Q: What does r2SCAN+rVV10 give for the rubidium silver telluride RbAg$_{3}$Te$_{2}$ (space group #2) (non-spin-polarized)?
A: The formation energy is -0.45 eV per atom.

Q: What does r2SCAN give for YNiGa$_{4}$ intermetallic (space group #63)?
A: The formation energy is -0.56 eV per atom.

Task: estimate the r2SCANh result for the rubidium lanthanum oxide RbLaO$_{2}$ (space group #166).
Answer: formation energy -2.84 eV per atom

Task: estimate the r2SCAN result for the indium ruthenium oxide InRuO$_{4}$ (space group #14).
Answer: formation energy -1.37 eV per atom